First-principles data

With DFT (r2SCAN), we obtain for Ir4AuSn5 [P4/mmm] (on the lattice of Co4AuSn5) (remark: doubtful) a density of states within about 0.2 eV of the Fermi level of 0.609 states/eV per atom. With DFT (PBEsol), we obtain for Zn5Mn2Sb [I4mm] (remark: not the ground state) a density of states within about 0.2 eV of the Fermi level of 0.692 states/eV per atom, a spin polarisation near the Fermi level of -9.15 % and a largest spin moment on one atom of 3.156 μB.